First-principles data

crystal; symmetry; case; theory; remark; result
Mo; Im-3m; cleavage through a sheet of Ca on Mo sites in the (100) plane, 2.52 Ca per nm² or 1 per 4 primitive cells of the plane, neutral cell, cut between atomic planes 1.58 Å apart; r2SCAN meta-GGA; r2SCAN probably overstates the clean faces' magnetism; unrelaxed W_sep at large separation 6.201 J m⁻²
amorphous Al2O3; -; one triplet O2 molecule, at one cell's lowest site, centred 2.23 Å from the nearest atom of the undisturbed glass, closest contact O to O 2.41 Å; PBE0-D3(BJ) on r²SCAN+rVV10 geometries; "not checked against measurements; a learned potential made the glass; the search can miss sites where the gas takes an electron or reacts"; ΔE_sol (free gas → dissolved state, negative if exothermic) 0.73 eV
gaseous Ta(CH2SiMe3)Cl3; -; name: trichloro(trimethylsilylmethyl)tantalum; ωB97M-V//ωB97X-D3(BJ); not checked against measurements; first adiabatic ionization energy 6.50 eV
wurtzite AlN; -; point defect Zr(Al), charge -1, spin 1, about C3v symmetry, nucleus: N with 3 Al at 1.83 to 1.86 Å and 1 Zr at 2.14 Å, 2.14 Å from the atom with the most spin, mean of 3 alike; r²SCAN on HSE06 geometries; in a test radical the isotropic part was over 25% off the all-electron value; "isotropic ¹⁴N hfcc 1.04 MHz; dipolar hyperfine coupling T of ¹⁴N (A∥ = A_iso + 2T) 0.97 MHz"
aqueous cleavage of the In-O bond of In(OH)2(H2O)-OSn(OH)3 (a cluster model of an oxide of In, Ga, Zn or Sn, such as IGZO or ITO) by H2O2 (keeping its O-O bond); -; pathway with the entering group first bound to the metal, at 1 M etchant with 3 more explicit waters; LC-ωPBE-D3(BJ)/SMD//B3LYP-D4; "this method missed its lab check; the change with temperature is unreliable; the metal has fewer neighbors than in many solids, so may react far more easily than its film; the metal may hold too few waters; ωB97M-V's barriers on metals are below measured ones; forms with a further bridge, which can be much lower, were left out"; log10 of the Eyring rate constant per bond (s⁻¹) at 80 °C and 1 M etchant 5.1
monoclinic ZrO2; #14; Nb(Zr)–Sr(Zr) complex, charge -2, spin 1/2, about C1 symmetry, nucleus: O with 3 Zr at 2.07 to 2.34 Å and 1 Nb at 2.29 Å, 2.29 Å from the atom with the most spin; HSE06 hybrid DFT; the sign means little, as η is near 1; "quadrupolar coupling constant χ of oxygen-17 -1.13 MHz; quadrupole asymmetry parameter 0.92"
Na at an Ti site in a-Ru50Ti50; -; arithmetic mean over sites; r2SCAN meta-GGA; a learned potential made the glass; "QTAIM charge of Na 0.71 e; QTAIM atomic volume of Na 6.8 Å³; Na magnetic moment 0 Bohr magnetons; first-neighbour distance of the Na atom 2.55 Å"
N2H4 adsorbed on Ir(111) precovered with 7.8 Cl per nm²; -; 1.03 nm² cell; rev-vdW-DF2; "this method missed its lab check on clean surfaces; the layer rearranges into a higher form than its reference, and a lower one may exist; the search may have missed a lower arrangement of the layer"; "ΔE_ads (negative for stable adsorption) -2.22 eV; shift in adsorption energy vs. the clean surface (positive if weaker) -0.49 eV"
clean (110) surface of InP; -; "surface In atom (bonded to 3 P, and to N of the adsorbate; 0.1 Å below the adsorbate-free surface's top heavy atom) beside the adsorbed product of the step Ti(NMe2)4 → Ti(NMe2)3* + NMe2*, adsorbed at an areal density of 0.68/nm²"; PBEsol ΔSCF on r²SCAN+rVV10 geometries; "its lab check passed, but had no case like this; the product may have lower forms"; ΔE_B(In 3d5/2) relative to the substrate line -0.27 eV
Si0.5Ge0.5(100)-(2×1), with one F on each dimer atom; -; "etch step (*Si)GeF3 + HF(g) → *SiH + GeF4(g) (HF breaking the last Ge-Si back bond; once the site has reacted with 2 F2), at the Ge that starts bonded to F at 1.70, F at 1.76, F at 1.76, F at 2.27 and Si at 2.37 Å, whose 2.37 Å bond breaks, 1.22 nm² cell"; RPBE//r²SCAN+rVV10; "not checked against measurements; may include the relief of strain in an etched pit; one random arrangement of the alloy; other bonds change too"; "net energy change from isolated reactants to isolated products -0.70 eV; ΔE_rxn from isolated reactants to adsorbed products (before desorption) -0.43 eV; E_des of the gaseous product -0.26 eV"
metathesis reaction SnH2(CH3)2 + AlH3 → SnH3(CH3) + AlH2(CH3) in the gas phase; -; -; PBE0-D3(BJ)//ωB97X-D3(BJ); not checked against measurements; enthalpic barrier at 298 K from infinitely separated reactants along the singlet reaction path 20.1 kJ/mol
interstitial C near the interface of SiO2 on 4H-SiC(1-100); -; 1.0 Å into the amorphous SiO2 from interface 2, bonded to 1 C + 1 O at charge +2, bonded to 1 C + 1 O + 1 Si at charge -2; HSE06 hybrid DFT; "one site in one model; this method missed its lab check"; isotropic part of the C-13 hyperfine tensor on the atom with the most spin, charge state -1 65.6 MHz
the reaction SiCl4* → SiCl3* + Cl* on Si-terminated CoSi2(111) precovered with 3.4 (Cp) per nm²; -; 1.49 nm² cell; RPBE//rev-vdW-DF2; "the barrier may be too high, as the path starts above the reactants' lowest state; the surface itself rearranges; the layer rearranges into a higher form than its reference, and a lower one may exist; the search may have missed a lower arrangement of the layer; the barrier may be too low, as DFT didn't follow the whole path"; transition-state energy relative to the gas-phase reactant 2.32 eV
amorphous In-Ga-Zn-O (In:Ga:Zn = 2:1:3); -; "Zn atom (bonded to 4 O; 3.13 Å from the defect) at an O vacancy (charge +2; the missing O was bonded to 2 In and 1 Zn; nearest metals Zn at 2.1 Å, In at 2.4 Å, In at 2.8 Å, Zn at 3.1 Å and Zn at 3.1 Å)"; LAK on r²SCAN geometries; "such values missed their lab check; a learned potential made the glass; includes a lasting rearrangement of the glass"; ⁶⁷Zn quadrupole coupling constant (C_Q) 18.6 MHz
monoclinic HfO2; -; W(Hf)–V(Hf) complex, overall spin moment 2 μB when the defect charge is +2, 1 μB when it is +1; HISS; "the same atoms are lower as another defect; the pair isn't bound at some charges; the host also self-traps holes; such barriers missed their lab check, and real ones can be far lower"; "classical hole-capture energy barrier from the crossing of the configuration-coordinate curves, initial charge +1 0.00 eV; Marcus activation energy for hole capture by the defect in charge state +1 0.00 eV"
amorphous In-Ga-Zn oxide (In:Ga:Zn = 5:1:6); -; "In atom (bonded to 5 O and 1 H; to 5 O without the defect; 2.19 Å from the defect) at an O vacancy holding one H (charge -1; as H on metal; the missing O was bonded to 3 In and 1 Ga; nearest metals In at 2.2 Å, In at 2.6 Å, Ga at 2.7 Å, In at 2.8 Å and In at 3.3 Å)"; LAK on r²SCAN geometries; "such values missed their lab check, which had only other elements; a learned potential made the glass; it may ionize in a larger cell; metals trap two of the electrons, and in HSE06 such forms are almost never as stable as charge +1"; quadrupole coupling constant C_Q of ¹¹⁵In 212 MHz
rutile GeO2; #136; point defect Fe(i); r²SCAN with HSE06 band edges; "a lower state may be missing; a further charge may be stable; a charge may not be stable"; highest stable charge state 4 e
[Y(NO3)(OH)(H2O)5]⁺ dissolved in water; -; "distorted dodecahedral, singlet, ligand bound by 2 O; ligand, in any protonation state: nitrate"; ωB97M-V/SMD//B3LYP-D4 with no outer waters; -; "intrinsic atomic orbital (IAO) charge of the Y atom 1.42 e; net charge on the NO3 ligand from IAO population analysis -0.70 e; mean q_IAO per H₂O ligand 0.17 e; net charge of the coordinated OH group in the intrinsic atomic orbital basis -0.57 e; IAO charge on the most positive H 0.434 e"
wurtzite ZnO; -; point defect Br(O), minimum-energy configuration at every charge state; HSE06 hybrid DFT; not checked against measurements; "change in defect formation energy at -1.5% volumetric strain under hydrostatic deformation, charge state +1, Fermi level at the VBM 244 meV; change in defect formation energy at +1.5% volumetric strain under hydrostatic deformation, charge state +1, Fermi level at the VBM -237 meV; strain-induced shift in formation energy under -2% in-plane biaxial strain on (001), q = +1, E_F = E_VBM 355 meV; strain-induced shift in formation energy under +2% in-plane biaxial strain on (001), q = +1, E_F = E_VBM -370 meV; strain-induced shift in formation energy for charge state q = +1 with E_F at the valence band maximum, uniaxial stress along [100], ε = -1% 66 meV; strain-induced shift in formation energy for charge state q = +1 with E_F at the valence band maximum, uniaxial stress along [100], ε = +1% -36 meV"
bare Ru(0001); -; "O atom (bonded to C, and to Ru of the surface; accepting an H bond from O) of intact adsorbed 2,2,6,6-tetramethyl-3,5-heptanedione (enol), coverage 0.63 per nm²"; PBEsol ΔSCF on r²SCAN+rVV10 geometries; its lab check passed, but had no case like this; O 1s BE (vs. E_F, one-point calibration to experiment) 530.74 eV
(NH2 + H)/GaN(10-10) at full coverage (one NH2 atop each surface Ga, one H atop each surface N); -; band of the Hf-Cl stretch of Cl bonded to Hf (one mode per cell) at the reacting site after the step N-H* + HfCl4 → N-HfCl3* + HCl, supercell cross-section 1.0 nm²; r²SCAN+rVV10; the product may have lower forms; "mean length of the bonds involved in the stretch 2.346 Å; Cartesian spring constant between the bonded atoms along the internuclear axis 13.4 eV/Å²"
InAlP2; #115; point defect Pt(i), each chemical potential set to the energy per atom of the pure element; HSE06 hybrid DFT; "a lower state may be missing; a hybrid suits this metal reservoir poorly; not checked against measurements"; "defect formation energy with E_F halfway between the VBM and CBM 1.00 eV; equilibrium charge state for a mid-gap Fermi level 0.00 e; ΔE_f(q = +1) with the Fermi energy at the VBM 0.52 eV; ΔE_f(q = 0) with the Fermi energy at the VBM 1.00 eV"
diamond cubic Si; -; substitutional gold impurity adjacent to the vanadium interstitial, charge +1, spin 1/2, about C2v symmetry, nucleus: Si with 3 Si at 2.33 to 2.36 Å and 1 Au at 2.40 Å, 4.65 Å from the atom with the most spin, mean of 2 alike; r²SCAN on HSE06 geometries; "the ground state is unsure; may be spin-contaminated"; Voronoi atomic spin population ρ -0.174 electrons
CdTe (F-43m) with Al on 1.56% of the Cd sites (2.3×10²⁰ cm⁻³); -; periodic array of neutral dopants, at the undoped r2SCAN+rVV10 lattice, no spin-orbit coupling; r2SCAN meta-GGA; the same calculation in HSE06 missed its lab check; computed ΔE_g on doping (host-like band edges) -0.022 eV
3C-GaP; -; Si(Ga)–V(Ga) complex, minimum-energy configuration at every charge state; HSE06 hybrid DFT; not checked against measurements; "change in defect formation energy at -1.5% volumetric strain under hydrostatic deformation, charge state -2, Fermi level at the VBM -152 meV; change in defect formation energy at +1.5% volumetric strain under hydrostatic deformation, charge state -2, Fermi level at the VBM 130 meV; change in defect formation energy at -2% biaxial strain in the (001) plane, most favorable orientation, charge state -2, Fermi level at the VBM -437 meV; change in defect formation energy at +2% biaxial strain in the (001) plane, most favorable orientation, charge state -2, Fermi level at the VBM -139 meV; ΔE_form (-1% strain, uniaxial stress ∥ [110], q = -2, E_F at VBM, most stable orientation) -182 meV; ΔE_form (+1% strain, uniaxial stress ∥ [110], q = -2, E_F at VBM, most stable orientation) -35 meV"
Al(N(CH3)2)2Cp adsorbed on Al/Cu-terminated θ-CuAl2(101); -; -; detailed balance with unit sticking on optB88-vdW//rev-vdW-DF2; "the same calculation in rev-vdW-DF2 missed its lab check on binding energies; the surface itself rearranges"; "common logarithm of the desorption rate coefficient k_des in s⁻¹ at 200 °C -4.1; common logarithm of the desorption rate coefficient k_des in s⁻¹ at 300 °C 0.2; common logarithm of the desorption rate coefficient k_des in s⁻¹ at 400 °C 3.2"
polar orthorhombic (Pca21) HfO2 with uncompensated vacancies on 3.12% of the O sites; -; (111) film at 0% biaxial strain, Hf32O62 cell, uniform polarization reversal with the polar and spacer layers swapping roles; r2SCAN meta-GGA; "the same calculation in r2SCAN+rVV10 missed its lab check; another path to the same state is lower; real films switch at far lower fields"; "intrinsic coercive field from max. dE/dP along the path, forward switching 15.5 MV/cm; intrinsic E_c from the steepest slope of the path (backward) 12.3 MV/cm"
HfSi2; #63; N(i)–V(Si) complex, vacancy on the 4c Si site whose nearest neighbor is Si at 2.58 Å, in a hole beside the vacant site; r2SCAN meta-GGA; -; "defect relaxation volume (216-site supercell) 6.5 Å³; minimum interatomic distance between the defect atom and Si 1.86 Å; N defect to vacant-site-center distance 2.01 Å; net atomic charge of the N defect atom from Bader analysis -2.10 e"
amorphous Ga-Zn-O with Ga:Zn = 1:1; -; O atom (bonded to 1 Ga and 3 Zn at 1.88 to 2.27 Å), quenched structure 5, no defects; r2SCAN meta-GGA; "such values missed their lab check; a learned potential made the glass"; "oxygen-17 quadrupolar coupling C_Q -3.76 MHz; η (EFG) 0.17"
AlAs; #216; [11-2] shear on (111) at fixed hydrostatic p = 4 GPa, other σ_ij relaxed, σ and ε taken with respect to the unsheared state at p; r2SCAN meta-GGA; -; "Cauchy shear stress τ under 1.4% shear deformation 0.50 GPa; Cauchy shear stress τ under 3.5% shear deformation 1.18 GPa; Cauchy shear stress τ under 7% shear deformation 2.18 GPa; Cauchy shear stress τ under 10.5% shear deformation 3.03 GPa; Cauchy shear stress τ under 14% shear deformation 3.73 GPa; Cauchy shear stress τ under 17.5% shear deformation 4.29 GPa"
O vacancy near the amorphous-Al2O3/bixbyite-In2O3(001) interface; -; 0.0 Å deep in the a-Al2O3 layer measured from interface 2, bonded to 2 Al and 2 In; TASK; "one site in one model; a metastable level in HSE06; the defect moves or rebonds away from this site; a nearby site is lower; a lower state of another sort isn't counted; not converged with the cell's size; the same calculation in HSE06 missed its lab check"; E_V-referenced ε(+1/0) of bixbyite In2O3 1.73 eV
wurtzite AlN with Zn on 16.7% of the cation sites and Hf on 16.7% of the cation sites; -; (0001) film at +2% biaxial strain, one quasi-random Al32Zn8Hf8N48 cell, uniform polarization reversal through the layered hexagonal structure; DFT-LDA; "the same calculation in r2SCAN+rVV10 missed its lab check; real films switch at far lower fields"; "intrinsic coercive field from max. dE/dP along the path, forward switching 17.8 MV/cm; intrinsic E_c from the steepest slope of the path (backward) 17.4 MV/cm"